{"formula": "lutetium tungsten oxide (Lu₂W₃O₁₂)", "sg": "R32", "xc": "r2SCAN", "volume [Å³ per atom]": 20.8}
{"formula": "CsNbSe3", "sg": "Cmc21", "xc": "r2SCAN+rVV10", "calculated band gap [eV]": 0.16}